compound; symmetry; case; theory; remark; ω_max(Γ) [cm-1]
RbGeCl3; R-3, No. 148; -; PET-OMat-S (machine-learned potential); without LO-TO splitting; 291
YCoIn; C2/m, No. 12; -; GGA-PBEsol; without LO-TO splitting; 235
LuCo; Pm-3m, No. 221; -; GGA-PBEsol; without LO-TO splitting; 168
SeF6; Im-3m, No. 229; under 6 GPa pressure; HSE06+D3; without LO-TO splitting; 791
Ti4FeZn; P4/mmm, No. 123; -; MACE-MPA-0 (machine-learned potential); without LO-TO splitting; 291
InAl3BAs5; R3m, No. 160; -; GGA-PBEsol; without LO-TO splitting; 611
Ru2Pt3Ag3; Pmm2, No. 25; -; SevenNet-l3i5 (machine-learned potential); without LO-TO splitting; 199
ScMnAu2; P4/mmm, No. 123; -; GGA-PBEsol; "not the ground state; without LO-TO splitting"; 217